{"formula": "aqueous etch step in which F⁻ breaks the Ge-O bond of Ge(OH)3-OH", "case": "3 additional explicit water molecules, 1 M etchant, associative mechanism", "xc": "ωB97M-V/C-PCM//B3LYP-D4", "remark": "this method missed its lab check", "Gibbs energy of activation at 25 °C taken as the largest increase from the reactants or any preceding minimum [kJ/mol]": 62.4, "log₁₀(k_TST/s⁻¹) per bond (25 °C, [etchant] = 1 M)": 1.9}
{"formula": "wurtzite gallium nitride", "case": "pair made of a Sc dopant on a Ga site and a H interstitial defect (Sc_Ga–H_i), Cs-symmetric defect, net charge -1", "xc": "RPBE at r2SCAN's lattice", "⟨d(H–Ga)⟩ over 2 Ga neighbors of the defect H [Å]": 1.866}
{"formula": "gas-phase reaction [CdEt2]2 → 2 CdEt2", "xc": "ωB97M-V//PBE0-D3(BJ)", "remark": "not checked against measurements; the dimer is a loose pair", "dissociation enthalpy at 298 K [kJ/mol]": 30.9, "ΔGr at 298 K and 1 bar [kJ/mol]": -25, "ΔGr at 500 K and 1 bar [kJ/mol]": -66, "ΔGr at 700 K and 1 bar [kJ/mol]": -107}
{"formula": "the reaction CH2CCC* → CH2C* + C2* on Ni/Si-terminated NiSi(111)", "xc": "RPBE//rev-vdW-DF2", "remark": "not checked against measurements", "reaction energy with each species adsorbed separately [eV]": 0.43}
{"formula": "SiH2CH3 adsorbed on Mo/Si-terminated tetragonal MoSi2(110)", "xc": "r2SCAN+rVV10//rev-vdW-DF2", "remark": "the same calculation in rev-vdW-DF2 missed its lab check", "formation energy referenced to gas-phase CH4, SiH4 and H2 [eV]": -0.84}
{"formula": "dissociation of adsorbed BO into adsorbed B and O on Si-terminated NiSi2(111)", "xc": "rev-vdW-DF2", "remark": "not checked against measurements", "reaction energy with each species adsorbed separately [eV]": 1.80}
{"formula": "gas-phase reaction AuMe(CO) → AuMe + CO", "xc": "CCSD(T)//PBE0-D3(BJ)", "bond-breaking enthalpy at 298 K [kJ/mol]": 128.1}
{"formula": "HfO2:Mg (Pca2₁, 3.12% cation-site substitution, 1.56% of O sites vacant for charge balance)", "case": "(111) film, +1% epitaxial strain, one Hf31MgO63 SQS supercell", "xc": "DFT (LDA)", "remark": "not checked against measurements", "εr^S (static, mean)": 21.8, "out-of-plane static relative permittivity of the film, strain-clamped": 21.4, "one third of the trace of the optical dielectric tensor": 5.07, "static relative permittivity εr along the long axis a at constant strain": 19.3, "b-axis static k value at fixed strain": 23.9, "ε33^S (static, polar axis c)": 22.2}
{"formula": "amorphous In-Ga-Zn oxide (In:Ga:Zn = 4:2:3)", "case": "Zn atom (bonded to 4 O; 3.95 Å from the defect) at an O vacancy holding two H (charge +2; as one H on metal and a hydroxyl; the missing O was bonded to 2 In and 2 Ga; nearest metals Ga at 1.8 Å, Ga at 2.2 Å, In at 2.4 Å, In at 2.5 Å and Zn at 3.5 Å)", "xc": "DFT-r2SCAN", "remark": "such values missed their lab check; a learned potential made the glass", "C_Q (e²qQ/h) of ⁶⁷Zn [MHz]": 19.4, "quadrupolar asymmetry parameter ηQ": 0.50}
{"formula": "gas-phase dissociative ionization e⁻ + AuMe(PMe3) → AuMe + PMe3⁺ + 2 e⁻", "xc": "ωB97M-V//ωB97X-D3(BJ)", "remark": "not checked against measurements", "thermochemical threshold at 0 K [eV]": 9.79}
{"formula": "Mo-doped polar orthorhombic (Pca2_1) ZrO2 with Mo on 6.25% of the cation sites and compensating vacancies on 3.12% of the cation sites", "case": "zero external stress, single Zr29Mo2O64 SQS cell, concerted ferroelectric switching by O migration across the cation layers via Pbcm", "xc": "DFT-PBEsol", "remark": "the same calculation in r2SCAN+rVV10 missed its lab check; real films switch at far lower fields", "intrinsic coercive field from max. dE/dP along the path, forward switching [MV/cm]": 15.6, "intrinsic coercive field from max. dE/dP along the path, backward switching [MV/cm]": 19.9}
{"formula": "zinc-blende gallium phosphide", "sg": "F-43m", "case": "B interstitial defect (B_i), at the energy minimum of the migration path", "xc": "DFT-HSE06", "remark": "not checked against measurements", "relaxation volume ΔV_rel of the +1 charge state, Fermi energy at the valence band edge [Å^3]": 16.2, "relaxation volume of the defect with charge +1, electron chemical potential at the CBM [Å^3]": 13.0}